DFT results

Compound	Symmetry	Case	Theory	Remark	Result
intermetallic CaSn2Bi2	R-3m	biaxial ε_∥ = -1%, (10-10) plane	LDA	-	DOS near E_F (about ±0.2 eV) 0.089 states/eV per atom; strain energy 1.341 meV atom⁻¹; mean in-plane stress σ_∥ (positive = tensile) -0.730 GPa
vanadium molybdenum nitride (VMoN2)	P-6m2	-	HSE	-	DOS near E_F (about ±0.2 eV) 0.385 states/eV per atom; avg. Fermi velocity v_F 5.261 10⁵ m/s
AlB4NP4	R3m	at 20 GPa	r²SCAN	-	DOS near E_F (about ±0.2 eV) 0.182 states/eV per atom
barium vanadium sulfide (BaVS3)	Pm-3m	-	rev-vdW-DF2	-	DOS near E_F (about ±0.2 eV) 0.549 states/eV per atom; spin polarization near the Fermi level 18.49 %
intermetallic Pt2Al3	P-3m1	under +2.25% shear between [0001] and [1-100]	LAK	-	DOS near E_F (about ±0.2 eV) 0.162 states/eV per atom
intermetallic Ir2Rh3Ag	P3m1	-	PBEsol+SOC	-	DOS near E_F (about ±0.2 eV) 1.264 states/eV per atom
yttrium zirconium nitride (Y4ZrN5)	I4/m	-	r²SCAN	-	DOS near E_F (about ±0.2 eV) 0.144 states/eV per atom
intermetallic Ta3Ni	Pm-3n	-	r²SCAN+rVV10	-	DOS near E_F (about ±0.2 eV) 0.920 states/eV per atom
Ti3MoNi4	R-3m	-	GGA-PBEsol	-	DOS near E_F (about ±0.2 eV) 0.920 states/eV per atom
potassium silver chloride (KAgCl3)	R-3c	biaxial ε_∥ = -0.8%, (0001) plane	OFR2	-	DOS near E_F (about ±0.2 eV) 0.270 states/eV per atom
intermetallic Au8Ag	I4/mmm	-1% uniaxial strain parallel to [110]	HISS	-	DOS near E_F (about ±0.2 eV) 0.220 states/eV per atom
intermetallic LaPd4Zn	Cmmm	-	SCAN	-	DOS near E_F (about ±0.2 eV) 0.337 states/eV per atom
PdPtCu2O4	P2/m	-3% uniaxial strain along [001], other dimensions held	r²SCAN+rVV10	-	DOS near E_F (about ±0.2 eV) 0.689 states/eV per atom
chromium germanide (Cr3Ge)	Fm-3m	biaxial ε_∥ = -0.5%, (111) plane	HSE	-	DOS near E_F (about ±0.2 eV) 0.407 states/eV per atom; spin polarization near the Fermi level -99.23 %; largest on-site spin moment 3.139 Bohr magnetons
intermetallic TiCo4Al3	I4/mmm	-	r²SCAN+rVV10	-	DOS near E_F (about ±0.2 eV) 0.479 states/eV per atom; spin polarization near the Fermi level 66.48 %; largest on-site spin moment 0.526 Bohr magnetons
vanadium chromium nitride (V3CrN4)	R-3m	-	LDA	doubtful	DOS near E_F (about ±0.2 eV) 0.814 states/eV per atom; largest on-site spin moment 1.571 Bohr magnetons